Simulation summary

Within r2SCAN+rVV10, Rh3Te4 (space group C2/m) is found to have a cell volume per atom of 22.5 Å³/atom. Within linear response in PBEsol, MoTcZn (space group I4mm) is found to have an electron-phonon coupling constant of 1.02. lithium hydrogen difluoride (LiHF2) (space group I-4m2) was studied in r2SCAN, where its magnetic moment per atom equals 0.00 μ_B/atom. Within HSE06+D3, Al(NH3)2Br3 (space group C2/m) is found to have a magnetic moment per atom of 0.00 μ_B/atom.